DFT results

Crystal	Space group	Functional	Result
monoclinic La8Ge3Sb3	C2	r2SCAN+rVV10	electron occupation of the 5d subshell per lanthanum atom 2.1; mean energy of the filled lanthanum 5d states measured from the Fermi level -2.08 eV; electron occupation of the 4f subshell per lanthanum atom 0.1; mean energy of the filled lanthanum 4f states measured from the Fermi level -1.55 eV; electron occupation of the 4s subshell per germanium atom 1.4; mean energy of the filled germanium 4s states measured from the Fermi level -7.81 eV
monoclinic Eu2CmTaO6	P21/c	r²SCAN	Cm 5f orbital occupancy per atom 7.2; mean energy of filled Cm 5f states referenced to the top of the valence band -3.37 eV; electron occupation of the 5d subshell per tantalum atom 2.3; mean energy of the filled tantalum 5d states measured from the valence band edge -6.97 eV; electron occupation of the 2p subshell per oxygen atom 4.9; mean energy of the filled oxygen 2p states measured from the valence band edge -5.57 eV
BaTeSe	Imm2	r2SCAN+rVV10	electron occupation of the 5p subshell per barium atom 6.0; mean energy of the filled barium 5p states measured from the Fermi level -13.48 eV; electron occupation of the 5s subshell per tellurium atom 1.9; mean energy of the filled tellurium 5s states measured from the Fermi level -10.81 eV; electron occupation of the 5p subshell per tellurium atom 4.5; mean energy of the filled tellurium 5p states measured from the Fermi level -2.45 eV
tetragonal ZnIr2Si	P4/mmm	r²SCAN	electron occupation of the 5d subshell per iridium atom 8.2; mean energy of the filled iridium 5d states measured from the Fermi level -3.62 eV; electron occupation of the 3d subshell per zinc atom 10; mean energy of the filled zinc 3d states measured from the Fermi level -7.50 eV; electron occupation of the 3p subshell per silicon atom 2.8; mean energy of the filled silicon 3p states measured from the Fermi level -6.15 eV
tetragonal Zn3RhSr	P4/nmm	r²SCAN	electron occupation of the 4d subshell per rhodium atom 8.9; mean energy of the filled rhodium 4d states measured from the Fermi level -2.24 eV; electron occupation of the 3d subshell per zinc atom 10; mean energy of the filled zinc 3d states measured from the Fermi level -7.21 eV
trigonal CoKTeO6	P312	r2SCAN+U	electron occupation of the 3p subshell per potassium atom 6.0; mean energy of the filled potassium 3p states measured from the valence band edge -10.46 eV; electron occupation of the 3d subshell per cobalt atom 6.8; mean energy of the filled cobalt 3d states measured from the valence band edge -4.34 eV; electron occupation of the 5s subshell per tellurium atom 0.7; mean energy of the filled tellurium 5s states measured from the valence band edge -8.96 eV
tetragonal MgCa8Ba2	P4/mmm	r²SCAN	electron occupation of the 5p subshell per barium atom 6.0; mean energy of the filled barium 5p states measured from the Fermi level -14.31 eV
tetragonal PdHgCs2Cl6	I4/mmm	r2SCAN+rVV10	electron occupation of the 5p subshell per cesium atom 6.0; mean energy of the filled cesium 5p states measured from the valence band edge -7.19 eV; electron occupation of the 5d subshell per mercury atom 9.9; mean energy of the filled mercury 5d states measured from the valence band edge -6.59 eV; electron occupation of the 4d subshell per palladium atom 8.7; mean energy of the filled palladium 4d states measured from the valence band edge -1.90 eV
orthorhombic AuCs3Ge4	Pmmn	r²SCAN	electron occupation of the 4p subshell per germanium atom 2.9; mean energy of the filled germanium 4p states measured from the valence band edge -1.91 eV
Au2Ga2Al	P63/mmc	r²SCAN	electron occupation of the 3p subshell per aluminum atom 2.1; mean energy of the filled aluminum 3p states measured from the Fermi level -3.78 eV
cubic SnCuRhHf	F-43m	r²SCAN	electron occupation of the 5d subshell per hafnium atom 3.2; mean energy of the filled hafnium 5d states measured from the Fermi level -2.86 eV; electron occupation of the 4d subshell per rhodium atom 8.4; mean energy of the filled rhodium 4d states measured from the Fermi level -2.91 eV; electron occupation of the 3d subshell per copper atom 9.7; mean energy of the filled copper 3d states measured from the Fermi level -3.56 eV
orthorhombic Ni2CaGeN	Cmcm	r²SCAN	electron occupation of the 2p subshell per nitrogen atom 4.5; mean energy of the filled nitrogen 2p states measured from the Fermi level -3.94 eV
triclinic UCs2Cl4F2	P-1	r2SCAN+U	electron occupation of the 5p subshell per cesium atom 6.0; mean energy of the filled cesium 5p states measured from the valence band edge -7.46 eV; electron occupation of the 6d subshell per uranium atom 1.4; mean energy of the filled uranium 6d states measured from the valence band edge -4.02 eV; electron occupation of the 5f subshell per uranium atom 2.7; mean energy of the filled uranium 5f states measured from the valence band edge -0.98 eV
monoclinic MoCa3O6	C2/m	r²SCAN	electron occupation of the 4d subshell per molybdenum atom 3.3; mean energy of the filled molybdenum 4d states measured from the valence band edge -3.97 eV; electron occupation of the 2p subshell per oxygen atom 5.1; mean energy of the filled oxygen 2p states measured from the valence band edge -1.73 eV
Pb2UO2(TeO3)3	P21/c	r²SCAN	electron occupation of the 2p subshell per oxygen atom 4.8; mean energy of the filled oxygen 2p states measured from the valence band edge -2.50 eV
tetragonal BiPd6Mg	P4/mmm	r²SCAN	electron occupation of the 4d subshell per palladium atom 9.4; mean energy of the filled palladium 4d states measured from the Fermi level -2.52 eV; electron occupation of the 6s subshell per bismuth atom 1.7; mean energy of the filled bismuth 6s states measured from the Fermi level -11.13 eV; electron occupation of the 6p subshell per bismuth atom 2.9; mean energy of the filled bismuth 6p states measured from the Fermi level -4.63 eV
La3Ag3Zn	C2/m	r²SCAN	electron occupation of the 5d subshell per lanthanum atom 2.3; mean energy of the filled lanthanum 5d states measured from the Fermi level -1.63 eV; electron occupation of the 4f subshell per lanthanum atom 0.1; mean energy of the filled lanthanum 4f states measured from the Fermi level -1.52 eV; electron occupation of the 4d subshell per silver atom 9.7; mean energy of the filled silver 4d states measured from the Fermi level -5.22 eV
orthorhombic In4Ni2Y	Pnma	r²SCAN	electron occupation of the 4d subshell per yttrium atom 2.3; mean energy of the filled yttrium 4d states measured from the Fermi level -2.36 eV; electron occupation of the 3d subshell per nickel atom 8.9; mean energy of the filled nickel 3d states measured from the Fermi level -1.67 eV; electron occupation of the 5s subshell per indium atom 1.1; mean energy of the filled indium 5s states measured from the Fermi level -5.87 eV
monoclinic Mo2Nb4Ti3	C2/m	r²SCAN	electron occupation of the 3d subshell per titanium atom 2.8; mean energy of the filled titanium 3d states measured from the Fermi level -1.45 eV; electron occupation of the 4d subshell per niobium atom 4.4; mean energy of the filled niobium 4d states measured from the Fermi level -1.73 eV; electron occupation of the 4d subshell per molybdenum atom 5.4; mean energy of the filled molybdenum 4d states measured from the Fermi level -1.96 eV
Ti8CuBi2	C2/m	r²SCAN	electron occupation of the 3d subshell per titanium atom 3.0; mean energy of the filled titanium 3d states measured from the Fermi level -1.31 eV; electron occupation of the 3d subshell per copper atom 9.7; mean energy of the filled copper 3d states measured from the Fermi level -3.41 eV; electron occupation of the 6s subshell per bismuth atom 1.6; mean energy of the filled bismuth 6s states measured from the Fermi level -12.12 eV
monoclinic Pu2MgRb2S6	C2/m	r2SCAN+rVV10	electron occupation of the 4p subshell per rubidium atom 6.0; mean energy of the filled rubidium 4p states measured from the valence band edge -10.52 eV; electron occupation of the 6d subshell per plutonium atom 2.4; electron occupation of the 5f subshell per plutonium atom 5.0; mean energy of the filled plutonium 5f states measured from the valence band edge -1.31 eV; electron occupation of the 3p subshell per sulfur atom 4.7
orthorhombic InMg2	Pmmn	r²SCAN	electron occupation of the 5s subshell per indium atom 1.6; mean energy of the filled indium 5s states measured from the Fermi level -5.77 eV; electron occupation of the 5p subshell per indium atom 3.4; mean energy of the filled indium 5p states measured from the Fermi level -2.67 eV
monoclinic Hg3K2Ge2Te8	C2	r2SCAN+rVV10	electron occupation of the 3p subshell per potassium atom 6.0; mean energy of the filled potassium 3p states measured from the valence band edge -13.89 eV; electron occupation of the 5d subshell per mercury atom 9.9; mean energy of the filled mercury 5d states measured from the valence band edge -7.00 eV; electron occupation of the 4s subshell per germanium atom 1.4; mean energy of the filled germanium 4s states measured from the valence band edge -9.55 eV
HgNp(PO4)2	C2/m	r2SCAN+U	electron occupation of the 3p subshell per phosphorus atom 1.0; mean energy of the filled phosphorus 3p states measured from the valence band edge -5.67 eV; electron occupation of the 2p subshell per oxygen atom 4.9; mean energy of the filled oxygen 2p states measured from the valence band edge -3.47 eV
tetragonal Ca4Sb2N	I4/mmm	r2SCAN+rVV10	electron occupation of the 5s subshell per antimony atom 1.8; mean energy of the filled antimony 5s states measured from the Fermi level -7.99 eV; electron occupation of the 5p subshell per antimony atom 4.8; mean energy of the filled antimony 5p states measured from the Fermi level -1.00 eV; electron occupation of the 2p subshell per nitrogen atom 4.8; mean energy of the filled nitrogen 2p states measured from the Fermi level -1.18 eV
monoclinic Cu4KAsS4	P21	r²SCAN	electron occupation of the 4p subshell per arsenic atom 2.9; electron occupation of the 3p subshell per sulfur atom 4.8; mean energy of the filled sulfur 3p states measured from the valence band edge -3.93 eV
cubic Cs2Pb2C3O9	I213	r²SCAN	electron occupation of the 5p subshell per cesium atom 5.9; mean energy of the filled cesium 5p states measured from the valence band edge -7.59 eV; electron occupation of the 6s subshell per lead atom 1.9; mean energy of the filled lead 6s states measured from the valence band edge -5.43 eV; electron occupation of the 6p subshell per lead atom 0.9; mean energy of the filled lead 6p states measured from the valence band edge -4.14 eV
MgAu7Ga2Bi2	C2/m	r²SCAN	electron occupation of the 6s subshell per bismuth atom 1.9; mean energy of the filled bismuth 6s states measured from the Fermi level -10.85 eV; electron occupation of the 6p subshell per bismuth atom 3.1; mean energy of the filled bismuth 6p states measured from the Fermi level -3.08 eV
rhombohedral PdMn3O8	R-3m	r2SCAN+U+rVV10	electron occupation of the 3d subshell per manganese atom 4.8; mean energy of the filled manganese 3d states measured from the valence band edge -4.00 eV; electron occupation of the 4d subshell per palladium atom 7.8; mean energy of the filled palladium 4d states measured from the valence band edge -3.71 eV; electron occupation of the 2p subshell per oxygen atom 4.8; mean energy of the filled oxygen 2p states measured from the valence band edge -3.07 eV
tetragonal Ru2USi2	I4/mmm	r²SCAN	electron occupation of the 6d subshell per uranium atom 2.6; mean energy of the filled uranium 6d states measured from the Fermi level -3.18 eV; electron occupation of the 5f subshell per uranium atom 2.9; mean energy of the filled uranium 5f states measured from the Fermi level -0.86 eV; electron occupation of the 4d subshell per ruthenium atom 7.4; mean energy of the filled ruthenium 4d states measured from the Fermi level -2.76 eV
triclinic C6H8AgIN2	P-1	r2SCAN+rVV10	electron occupation of the 4d subshell per silver atom 9.9; mean energy of the filled silver 4d states measured from the valence band edge -2.76 eV; electron occupation of the 2p subshell per carbon atom 2.8; mean energy of the filled carbon 2p states measured from the valence band edge -5.62 eV; electron occupation of the 2p subshell per nitrogen atom 3.8; mean energy of the filled nitrogen 2p states measured from the valence band edge -4.95 eV
monoclinic C12H10N4O2	P21/c	r2SCAN+rVV10	electron occupation of the 2p subshell per carbon atom 2.6; mean energy of the filled carbon 2p states measured from the valence band edge -4.97 eV; electron occupation of the 1s subshell per hydrogen atom 0.7; mean energy of the filled hydrogen 1s states measured from the valence band edge -6.03 eV; electron occupation of the 2p subshell per oxygen atom 4.6; mean energy of the filled oxygen 2p states measured from the valence band edge -3.12 eV